Computed values

| Compound | Symmetry | Case | Functional | Remark | Work function [eV] |
|---|---|---|---|---|---|
| NiCo5Fe6 | - | (10-10) thin film, about 10 Å thick ({211} on the underlying cubic axes) | BEEF-vdW | - | 4.49 |
| ZnRuHf2(110) surface | No. 123 | 6.8 Å film | DFT (r2SCAN) | - | 4.26 |
| PdAu | Pmma | (100) surface, 11.7 Å film | DFT (PBEsol) | - | 5.43 |
| Cu5Ge | C2/m | (100) surface, 3.8 Å film | HSE12s | doubtful | 3.88 |
| ThAu2In | - | (110) film, about 12 Å thick, with Ag for the outermost Au | HSEsol | - | 3.96 |
| Al4AuPtBa2(010) surface | No. 38 | 10.7 Å film | hybrid DFT (HSE06) | - | 3.77 |
| ScIrBi | F-43m | (110) surface, 11.3 Å film | DFT (LDA) | - | 4.05 |
| Pt2CoRh6 | - | (100) thin film, about 11 Å thick (on the ordered crystal's own axes) | DFT (r2SCAN) | doubtful | 4.66 |
| ZnSnSeTe | - | V_Zn^{0} in a sheet, 36-atom cell | SOGGA | doubtful | 5.78 |
| Ag7In3 | C2/m | (100) surface, 14.6 Å film | DFT (PBEsol) | - | 4.24 |
| Ni3Ti3GeSi2 | - | (10-10) thin film, about 10 Å thick (on the ordered crystal's own axes) | DFT (PBEsol) | - | 3.70 |
| ordered Ta0.5Nb0.5C(101) surface | No. 141 | 4.0 Å film | DFT (r2SCAN) | - | 3.24 |
| Mn3Fe4 | C2/m | (110) surface, 3.8 Å film | DFT (PBEsol) | doubtful | 4.90 |
| GaZn2Hf2(100) surface | No. 65 | 10.5 Å film | hybrid DFT (HSE06) | - | 4.41 |
| Cu4MnSc5(110) surface | No. 123 | 9.0 Å film | DFT (r2SCAN) | - | 3.44 |
| Al2NiPd3Zr2(11-20) surface | No. 156 | 6.3 Å film | HISS | - | 4.29 |
| TiZrAs(100) surface | No. 139 | 3.7 Å film | DFT (r2SCAN) | - | 3.69 |
| neptunium dihydride (NpH2) | No. 225 | (111) facet, 5.9 Å film | PBEsol+SOC | not the ground state | 3.30 |
| AlAg6 | - | (101) thin film, about 9 Å thick ({771} on the underlying cubic axes) | DFT (r2SCAN) | - | 4.18 |
| NiRu3Y4 | - | (100) thin film, about 7 Å thick ({110} on the underlying cubic axes) | hybrid DFT (HSE06) | - | 3.72 |
| CuZr2Hf(110) surface | No. 123 | 4.4 Å film | optB88-vdW | - | 4.04 |
| Ba4PBiO(100) surface | No. 107 | 7.7 Å film | r2SCAN+rVV10 | - | 2.61 |
| Ga2Ni2Ca | - | (100) thin film, about 8 Å thick, with Sr for the outermost Ca | hybrid DFT (HSE06) | - | 3.56 |
| HfRuSi | Pnma | (010) surface, 8.1 Å film | HSEsol | - | 4.61 |
| Mo2Ti2CN(010) surface | No. 44 | 6.3 Å film | DFT (LDA) | - | 4.23 |
| ZrIrCuAl | F-43m | (110) surface, 6.6 Å film | DFT (PBEsol) | - | 4.02 |
| PdPt2Te6 | - | (11-20) thin film, about 10 Å thick ({10-10} on the underlying hexagonal axes), with S for the outermost Te | DFT (PBEsol) | - | 5.53 |
| Ga4ZnMn5(110) surface | No. 123 | 7.6 Å film | DFT (r2SCAN) | - | 4.32 |
| Ni2HfSi2(100) surface | No. 129 | 7.4 Å film | vdW-DF2 | - | 4.67 |
| LaCaO4(010) surface | No. 8 | 8.0 Å film | DFT (PBEsol) | - | 4.44 |
| Mo2Ta5(100) surface | No. 139 | 6.4 Å film | hybrid DFT (HSE06) | - | 3.86 |
| MnIr4 | I4/m | (001) surface, 7.6 Å film | rev-vdW-DF2 | not the ground state | 5.45 |